First-principles data

Cu3(OH)2F4 in P21/c / r2SCAN+U+rVV10 / G 34 GPa / E 88 GPa
TiSn3O8 in Cmmm / r²SCAN / ρ_calc 6.31 g cm⁻³ / energy above the lowest-energy combination of other phases 26 meV per atom / cohesive energy per atom 5.31 eV atom⁻¹
polar orthorhombic zirconia / Boltzmann equation in r2SCAN / off-diagonal share of the lattice thermal conductivity at room temperature from r2SCAN Boltzmann transport 5.63 % / ratio of κL in the most conductive direction to that in the least conductive at room temperature (Boltzmann transport, r²SCAN) 1.25 / r2SCAN BTE phonon thermal conductivity κph in the direction of poorest heat conduction at room temperature 7.78 W m-1 K-1 / mode-averaged phonon linewidth normalized by frequency at room temperature with the r2SCAN meta-GGA 1.9 % / average lattice thermal conductivity at room temperature from the Boltzmann transport equation with r2SCAN 8.57 W m-1 K-1; vs measured: ZrO2 (phase not stated): thermal conductivity = 2 W/(m K) (typical value)
ScPt2In2 in Pmmn, (011) surface / r2SCAN+rVV10 / surface energy 1.35 J m-2
Ta2Ga3Al3 in P-4m2 / r²SCAN / ρ_calc 8.69 g cm⁻³ / energy above the lowest-energy combination of other phases -1 meV per atom / cohesive energy per atom 4.72 eV atom⁻¹ / total DOS at the Fermi energy 0.13 per eV per atom
Ti3Ru4Si(10-17) surface in R-3m / r²SCAN / surface energy 3.02 J m-2
BaGa3Sn in I4mm / r2SCAN+rVV10 / bulk modulus B 52 GPa
ThAsSe in P4/nmm / r2SCAN+rVV10 / bulk modulus B 95 GPa
Al8BC5 in Cm / anisotropic Eliashberg theory in r2SCAN / superconducting transition temperature from anisotropic Eliashberg theory with the r2SCAN functional 0.3 K
copper (Cu), (331) surface plane / GGA-PBEsol / work function Φ 4.56 eV; vs measured: Cu (Fm-3m): work function = 4.7 eV (photoelectric)
CaNiGe2O6 in C2/c / r2SCAN+U / bulk modulus B 114 GPa
tetratin triphosphide (Sn4P3) in R-3m / anisotropic Eliashberg theory in PBEsol / superconducting transition temperature from anisotropic Eliashberg theory 0.3 K
CuGa2Te4 in I-42m / r2SCAN+rVV10 / average volume per atom 28.7 Å³ per atom
Li3Sb2(BO3)3 in P21/c / r2SCANh / average volume per atom 11.1 Å³ per atom
Sr4Cu2O7 in C2/m, temperature: 900, bands: hse06, carriers: electrons, doping: 19 / AMSET without the carriers' screening of phonons (r2SCAN's bands fitted to HSE06's, with spin-orbit coupling) / AMSET thermopower at n = 10¹⁹ cm⁻³ and T = 900 K -511 μV K⁻¹ / maximum n-type power factor at 900 K (AMSET) 1.9 μW/(cm K²) / (S²σ)_max along the best-performing axis (n-type, T = 900 K, AMSET) 5.0 μW/(cm K²) / AMSET n-type PF_best/PF_worst at 900 K and the optimal doping for the best axis 31.6 / peak dimensionless figure of merit for electron carriers at 900 K with an assumed phonon thermal conductivity κph 0.16
TlHfSe2 in P-3m1 / G0W0@r2SCAN / G0W0/r2SCAN relative band narrowing at EF 0.00 % / r2SCAN+G0W0 occupied QP bandwidth 8.83 eV / Fermi-level renormalisation factor Z from single-shot GW on r²SCAN 0.697
ScTeS in Cmcm / r2SCAN+rVV10 / magnetization M 0.00 μB per atom
ordered Sn0.25Si0.75Te in R3m / r2SCAN+rVV10 / r2SCAN Boltzmann-transport lattice thermal conductivity κl along the best-conducting direction at room temperature 2.42 W m-1 K-1
AgInGeSe4 in I-4 / phonons at Γ and the response to a field (r2SCAN+rVV10) / εs (AMSET input) 10.8 / effective PO phonon energy ħω_PO 22 meV
Y3CuSnSe7 in P63 / r2SCAN+rVV10 / G 26 GPa / E 67 GPa
NiSi2 in Fm-3m / r²SCAN / G 58 GPa / E 156 GPa
WOsB2 in Amm2 / r²SCAN / magnetization M 0.00 μB per atom
CdGaSbS in R3m / HSE / calculated Eg 0.87 eV
Al4SiC4 in P63mc / r2SCAN+rVV10 / ρ_calc 3.04 g cm⁻³ / energy above the lowest-energy combination of other phases 51 meV per atom / cohesive energy per atom 5.82 eV atom⁻¹; vs measured: density = 3.03 g/cm³ (hexagonal)
CdBe4Te5 in I-4m2 / r²SCAN / lattice thermal conductivity κa at room temperature from r2SCAN BTE calculations 13.88 W m-1 K-1 / κL along b at room temperature (r2SCAN, phonon BTE) 13.88 W m-1 K-1 / c-axis phonon thermal conductivity κph at room temperature (Boltzmann transport equation, r²SCAN meta-GGA) 5.32 W m-1 K-1 / phonon mean free path at which the normalized cumulative κL reaches 0.5 (BTE with r2SCAN, T = 300 K) 55.4 nm / Tr(κL)/3 of the isotopically pure material at room temperature (BTE, r2SCAN functional) 12.04 W m-1 K-1 / proportion of heat-carrying phonon scattering due to four-phonon interactions in an r2SCAN BTE calculation at room temperature 9.6 %
Zr3Te in I-4 / Meep, on r2SCAN / wire-grid extinction ratio (ER) at λ = 365 nm 25.8 dB / pass-axis transmittance of the wire grid at 365 nm 65 %
K6Pb2O5 in P-1 / HSE / calculated Eg 3.08 eV
SrIrSnH2 in P63/mmc / r²SCAN / average volume per atom 16.5 Å³ per atom
ScIn3S6 in R3 / r2SCAN+rVV10 / bulk modulus B 87 GPa
CdMnAl4S8 in P-4 / r2SCAN+rVV10 / heat of formation -1.19 eV atom⁻¹
beta-Ga2O3 in C2/m, gap: G0W0 / the Bethe-Salpeter equation (on r2SCAN's bands, from G0W0's gap) / calculated first bright exciton energy (based on the G0W0 gap) 4.68 eV
AgCdAlTe3 in Cm / strained cells' levels (r2SCAN, without spin-orbit coupling) / conduction-band deformation potential 5.2 eV